crystal; symmetry; system; method; remark; result
orthorhombic Be1 Cd2 O3; Cmc2_1, no. 36; (110)-oriented surface, thickness t = 5.0 Å; r2SCAN+D3(BJ)-ATM; -; calculated smallest direct gap 1.829 eV
tetragonal Ba1 Fe1 P1; P4/nmm, no. 129; -; DFT (PBEsol); -; "lattice constant a 3.802 Å; lattice constant c 9.844 Å; density 5.232 g/cm³; mean distance to the nearest neighbour 2.525 Å; shortest distance between two atoms 2.196 Å"
monoclinic Mo1 Re1 S3 Te1; Pm, no. 6; ultrathin sheet, 1 monolayer; HSE06+D3(BJ); doubtful: it includes the strain energy of another functional's geometry; formation energy -0.39 eV/atom
cubic Nb1 Ta1 W2; Fm-3m, no. 225; -; DFT (PBEsol); -; lowest optical phonon at the zone centre (negative if imaginary) 160.8 cm⁻¹